Calculated properties

rock-salt-structured MgO with Mg-site Be substitution (1 in 16 f.u.), (001) film, -1% biaxial epitaxial strain, Cm phase, a_pc ≤ b_pc / r2SCAN+rVV10 (remark: not checked against measurements) / lattice constant a: 4.133 Å / lattice constant b: 4.133 Å / lattice constant c: 4.201 Å / volume per formula unit: 17.94 Å³ / largest deviation of a cell angle from 90°: 0.2 degrees
magnesium- and tantalum-doped TiO₂ anatase (1 Mg and 2 Ta in place of titanium in 8 formula units), configuration: lowest energy found, stress: zero, space group: Cm, axes: ideal anatase with a ≤ b / r2SCAN+rVV10 (remark: not checked against measurements) / lattice constant a: 3.807 Å / lattice constant b: 3.813 Å / lattice constant c: 9.724 Å / volume per formula unit: 35.29 Å³ / largest deviation of a cell angle from 90°: 0.1 degrees
substoichiometric polar Pca2_1 HfO₂ with uncompensated oxygen vacancies occupying 3.12% of the O sublattice, (111)-oriented film, 0% biaxial strain, Hf₃₂O₆₂ supercell / DFT (r2SCAN) (remark: not checked against measurements) / lattice constant a: 5.243 Å / lattice constant b: 5.028 Å / lattice constant c: 5.041 Å
wurtzite AlN with Dy on 8.33% of the cation sites, stress-free, one quasi-random Al44Dy4N48 cell / DFT-LDA (remark: not checked against measurements) / lattice constant a: 3.148 Å / lattice constant c: 4.990 Å
polar orthorhombic (Pca21) ZrO₂ with La on 12.5% of the cation sites and Ta on 12.5% of the cation sites, unstressed, disorder represented by a single Zr₂₄La₄Ta₄O₆₄ quasirandom cell / r2SCAN+rVV10 (remark: not checked against measurements; the polar phase is strongly distorted) / lattice constant a: 5.361 Å / lattice constant b: 5.124 Å / lattice constant c: 5.175 Å
ZrO₂ (P4₂/nmc, #137), tetragonal structure / DFT (r2SCAN) / lattice constant a: 3.601 Å / lattice constant c: 5.228 Å; vs measured: a = 5.09, c = 5.18 Å (tetragonal)
Pca2₁ ZrO₂ with 6.25% Cr on cation sites, compensated by vacancies on 1.56% of O sites, unstressed, disorder represented by a single Zr₃₀Cr₂O₆₃ quasirandom cell / hybrid DFT (HSE06) (remark: not checked against measurements) / lattice constant a: 5.261 Å / lattice constant b: 5.048 Å / lattice constant c: 5.069 Å
Pca2₁ Hf₀.₅Zr₀.₅O₂ with 9.38% Sr on cation sites, compensated by vacancies on 4.69% of O sites, unstressed, disorder represented by a single Zr₁₅Hf₁₄Sr₃O₆₁ quasirandom cell / r2SCAN+rVV10 (remark: not checked against measurements) / lattice constant a: 5.269 Å / lattice constant b: 5.092 Å / lattice constant c: 5.147 Å
zb-Al₀.₇₅Sc₀.₂₅N:Hf with Hf on 12.5% of cation sites and compensating cation vacancies on 4.17%, unstressed, disorder represented by a single Al₂₈Sc₁₂Hf₆N₄₈ quasirandom cell / DFT (PBEsol) (remark: not checked against measurements) / lattice constant a: 4.579 Å
zinc blende AlN co-doped with 25% Ca and 25% Si on the cation sites, unstressed, disorder represented by a single Al₂₄Ca₁₂Si₁₂N₄₈ quasirandom cell / DFT (r2SCAN) (remark: not checked against measurements) / lattice constant a: 4.529 Å
Pca2₁ Hf₀.₅Zr₀.₅O₂ with 3.12% Be on cation sites, compensated by vacancies on 1.56% of O sites, (111) film, ε_xx = ε_yy = +2%, single SQS cell (Zr₁₆Hf₁₅BeO₆₃) / DFT (PBEsol) (remark: not checked against measurements) / lattice constant a: 5.273 Å / lattice constant b: 5.081 Å / lattice constant c: 5.099 Å
h-BN-like Al₀.₈₃Sc₀.₁₇N with 2.08% Gd substitution on the cation sublattice, layers constrained to be planar, unstressed, disorder represented by a single Al₃₉Sc₈GdN₄₈ quasirandom cell / DFT (r2SCAN) (remark: not checked against measurements) / lattice constant a: 3.381 Å / lattice constant c: 4.246 Å
SrIn4 (I4/mmm) / DFT (r2SCAN) / lattice constant a: 4.912 Å / lattice constant c: 12.114 Å
Pca2₁ ZrO₂ with 3.12% Co on cation sites, compensated by vacancies on 1.56% of O sites, unstressed, disorder represented by a single Zr₃₁CoO₆₃ quasirandom cell / DFT-LDA (remark: not checked against measurements) / lattice constant a: 5.204 Å / lattice constant b: 5.012 Å / lattice constant c: 5.039 Å
h-BN-like AlN with 16.7% La substitution on the cation sublattice, layers constrained to be planar, Al₄₀La₈N₄₈ SQS supercell, one configuration, coherent with wurtzite (0001) at -1% biaxial strain / DFT-LDA (remark: not checked against measurements) / lattice constant a: 3.192 Å / lattice constant c: 5.228 Å
polar orthorhombic (Pca21) HfO2 with Ti on 6.25% of the cation sites, (001) film at 0% biaxial strain, one quasi-random Hf30Ti2O64 cell / DFT (r2SCAN) (remark: not checked against measurements) / lattice constant a: 5.242 Å / lattice constant b: 5.011 Å / lattice constant c: 5.046 Å